DFT results

## UB9 (R-3m)
DFT (PBE) results
maximum atomic magnetic moment μ_max: 1.38 μ_B
magnetization: 0.00 T
Fermi-level spin polarization magnitude: 0.0 %
E(lowest non-FM order) − E(FM): -25 meV per magnetic atom

## CsYHfO4 (P-1)
r2SCAN meta-GGA results
net magnetic moment μ: 0.00 μB/atom

## NaMnVO4 (R-3)
r²SCAN+U results
calculated smallest direct gap: 2.45 eV

## BaAcTeF3 (P4/nmm)
r²SCAN+rVV10 results
heat of formation: -3.66 eV/atom

## VCl2 (Pmmn)
r²SCAN+rVV10 results
calculated E_g: 2.15 eV

## CsReBr2Cl2 (C2/c)
r²SCAN+rVV10 results
density: 5.00 g cm⁻³
cohesive energy (E_coh): 3.39 eV/atom

## Na3FeO2 (Ibam)
r2SCAN meta-GGA results
calculated E_g: 1.36 eV

## RbCoF4 (P4/mbm)
r²SCAN+U results
maximum atomic magnetic moment μ_max: 3.09 μ_B
magnetization: 0.00 T
E(lowest non-FM order) − E(FM): -83 meV per magnetic atom

## CuCr3O6 (R3), transition: Curie
r²SCAN linear response, mean field results
linear-response mean-field estimate of the Curie point: 670 K

## CaNi2Pt (R-3m)
DFT (PBE) results
net magnetic moment μ: 0.20 μB/atom

## RbZn4As3 (P63/mmc)
r²SCAN+rVV10 results
shear modulus: 29 GPa
elastic modulus (E): 74 GPa

## Pb3W2Tc2O13 (Cm)
r²SCAN+U results
heat of formation: -1.83 eV/atom

## HgB3O5 (P-1)
r2SCAN meta-GGA results
heat of formation: -2.15 eV/atom

## Lu6VSb2 (Cmcm)
r2SCAN meta-GGA results
net magnetic moment μ: 0.03 μB/atom

## Sc2NiC2 (P4/mbm)
r2SCAN meta-GGA results
cell volume per atom: 11.3 A^3/atom

## Li4Al5O8 (R3m)
r2SCAN meta-GGA results
net magnetic moment μ: 0.00 μB/atom